r2SCAN+SOC gives MgPb4S4Se [C2/m] a harmonic average of the effective mass of holes over crystal directions of 0.202 m₀. DFT-r2SCAN predicts that Ga2S2Se3 [Cm] (remark: doubtful) has a harmonic average of the effective mass of holes over crystal directions of 0.845 m₀. optB88-vdW predicts that silver mercury oxide (Ag2HgO4) [I4_1/a] (remark: doubtful) has a harmonic average of the effective mass of holes over crystal directions of 2.963 m₀. rVV10 predicts that BrH3O [R3m] has a harmonic average of the effective mass of holes over crystal directions of 1.206 m₀. DFT-r2SCAN gives RbNaZnS2 [C2/c] a harmonic average of the effective mass of holes over crystal directions of 0.996 m₀. DFT-r2SCAN gives the Cs-Cu-Bi compound Cs5CuBi2 [R-3m] a harmonic average of the effective mass of holes over crystal directions of 0.909 m₀. rVV10 predicts that a sheet of BrClO2Tl2 [Pmm2] (layer count 1) (remark: doubtful) has a harmonic average of the effective mass of holes over crystal directions of 0.761 m₀. DFT-r2SCAN predicts that barium strontium calcium sulfide (Ba2SrCaS4) [P2/m] has a harmonic average of the effective mass of holes over crystal directions of 0.643 m₀. DFT-HSE06 predicts that ClFr2H [R-3m] (remark: doubtful) has a harmonic average of the effective mass of holes over crystal directions of 3.306 m₀. mBEEF predicts that lithium lutetium telluride (LiLuTe2) [R-3m] has a harmonic average of the effective mass of holes over crystal directions of 0.395 m₀. DFT-PBEsol predicts that BiBrCaO2 [P2_1/m] (remark: doubtful) has a harmonic average of the effective mass of holes over crystal directions of 1.816 m₀. r2SCAN+D3(BJ) gives Bi5S9Sb [Cm] a harmonic average of the effective mass of holes over crystal directions of 0.832 m₀. DFT-r2SCAN gives strontium zirconium oxide (Sr2Zr3O8) [C2/m] a harmonic average of the effective mass of holes over crystal directions of 2.255 m₀. GLLB-SC predicts that AsB3PSb [Cm] has a harmonic average of the effective mass of holes over crystal directions of 0.258 m₀. HSE06+D3 gives a sheet of PS3Zn [P-1] (N = 2 layers) (remark: doubtful) a harmonic average of the effective mass of holes over crystal directions of 1.168 m₀. DFT-PBEsol gives ordered Ba0.25Ca0.75Se [P4/mmm] a harmonic average of the effective mass of holes over crystal directions of 0.391 m₀, a polycrystalline shear modulus in the Voigt-Reuss-Hill approximation of 29.14 GPa, a VRH Young's modulus of 72.55 GPa, an elastic modulus C11 of 83.05 GPa and an elastic modulus C12 of 41.38 GPa. TASK predicts that Ba4Ge3N8Si [P-4] has a harmonic average of the effective mass of holes over crystal directions of 1.204 m₀ and a median energy of optical transitions of 8.375 eV. rSCAN predicts that magnesium zirconium titanium oxide (Mg2ZrTiO6) [P2_1/c] has a harmonic average of the effective mass of holes over crystal directions of 0.819 m₀. TPSS predicts that cesium potassium palladium hydride (CsKPdH2) [I4mm] has a harmonic average of the effective mass of holes over crystal directions of 1.617 m₀. DFT-r2SCAN predicts that CdHgSSe [Pmn2_1] has a harmonic average of the effective mass of holes over crystal directions of 0.153 m₀. rVV10 gives a sheet of PS4Sc [P-1] (layer count 1) a harmonic average of the effective mass of holes over crystal directions of 1.725 m₀. DFT-r2SCAN predicts that cubic RbPbBr3 [Pm-3m] has a harmonic average of the effective mass of holes over crystal directions of 0.172 m₀. rev-vdW-DF2 predicts that a sheet of ordered Sb2S1.5Se1.5 [Pmc2_1] (N = 2 layers) has a harmonic average of the effective mass of holes over crystal directions of 0.800 m₀. DFT-HSE06 predicts that B3N6NaPbSr3 [R-3m] has a harmonic average of the effective mass of holes over crystal directions of 0.716 m₀, a polycrystalline shear modulus in the Voigt-Reuss-Hill approximation of 42.54 GPa, a VRH Young's modulus of 108.0 GPa, a Γ-point frequency of the computational cell's topmost phonon branch of 1707 cm-1, a Poisson's ratio (Hill) of 0.269 and a longitudinal wave velocity of the polycrystalline aggregate of 5.349 km s⁻¹.